| Crystal | Symmetry | Method | Remark | max. atomic spin moment m_s [μB] |
|---|---|---|---|---|
| Cs2V5O13 | I4mm | PBEsol | doubtful: the moment doesn't fit the electron count, so bands are partly filled on this k-mesh | 0.352 |